| Formula | Symmetry | Case | Theory | Remark | Formation energy per atom [eV/atom] | expt. |
|---|---|---|---|---|---|---|
| CuNi₂Zr₂ | C2/c, #15 | - | HSE06 hybrid DFT | - | -0.29 | - |
| Al₄CuNi₂ | R3m, #160 | - | r2SCAN+rVV10 | doubtful: it includes the strain energy of another functional's geometry | -0.18 | - |
| CsHAs₂MoO₉ | P2₁/c, #14 | - | DFT (PBEsol) | - | -1.57 | - |
| PbTi₃O | Pm3̄m, #221 | - | r2SCAN meta-GGA | doubtful | -1.14 | - |
| Ba₄SiI₄ | C2/m, #12 | - | DFT (PBEsol) | - | -1.50 | - |
| Al₂GaInP₄ | R3m, #160 | - | SevenNet-l3i5 (machine-learned potential) | - | -0.46 | - |
| Co4AuSn5 | P4/mmm | - | BEEF-vdW | doubtful: it includes the strain energy of another functional's geometry | 0.19 | - |
| Mo₄V₃ | I4/mmm, #139 | - | r2SCAN meta-GGA | - | -0.13 | - |
| copper germanium sulfide | Cm, #8 | Cm order | MS0 | doubtful: it includes the strain energy of another functional's geometry | -0.22 | Cu2GeS3 (Cc): formation enthalpy = -213.7 kJ/mol, or -0.3691 eV/atom (298 K, EMF) |
| B2 NiMn | Pm-3m | - | SCAN+rVV10 | - | -0.26 | - |
| zinc aluminate spinel | - | - | WC | doubtful: it includes the strain energy of another functional's geometry | -2.69 | formation enthalpy = -2071 kJ/mol (298 K) |
| HgAu₄Hf | C2/m, #12 | - | MACE-MPA-0 (machine-learned potential) | doubtful: it relaxed to a cell whose proportions differ from the given one's by over 8% | -0.27 | - |